DFT results

At the optPBE-vdW level, Cr4C3O (space group Cmmm) (remark: doubtful: it includes the strain energy of another functional's geometry) shows a formation energy of -0.28 eV per atom.
At the MS-PBEl level, Cd8Se3Te5 (space group P3m1) (remark: doubtful: it includes the strain energy of another functional's geometry) shows a formation energy of -0.49 eV per atom.
According to GGA-PBEsol, Mo2Co3Si (space group P63/mmc) has a formation energy of -0.37 eV per atom.
At the GGA-PBEsol level, Sn2Mn2Sm (space group I4/mmm) shows a formation energy of -0.16 eV per atom.
According to HSE, LaYSbP (space group R3m) has a formation energy of -1.60 eV per atom.
According to LDA, Sn3VS2Se6 (space group P3m1) (remark: doubtful: it includes the strain energy of another functional's geometry) has a formation energy of -0.45 eV per atom.
According to r²SCAN, SnAuPt7 (space group Imm2) has a formation energy of -0.12 eV per atom.
At the r²SCAN+rVV10 level, BiSnIn2Au (space group P3m1) shows a formation energy of -0.04 eV per atom.
According to HSE06+D3(BJ), NbSn3Se7Te (space group P3m1) (remark: doubtful: it includes the strain energy of another functional's geometry) has a formation energy of -0.28 eV per atom.
At the SevenNet-0 (machine-learned potential) level, Ir5Ni3Nb4 (space group Pm) shows a formation energy of -0.33 eV per atom.
At the HSE level, In3Y2LaSe6 (space group C2/c) shows a formation energy of -1.50 eV per atom.
At the r²SCAN+D4 level, C9H3Cl2NO2S (space group C2/c) shows a formation energy of -0.14 eV per atom.